Simulation summary

Q: What does DFT-HSE06 give for a zirconium-for-magnesium substitution (Zr(Mg)) in MgO in Fm-3m (charge +1, spin 1/2, about D4h symmetry)?
A: The total spin population on the Mg atoms is 0.05 electrons, the total spin population on the O atoms is 0.26 electrons and the total spin population on the Zr atoms is 0.69 electrons.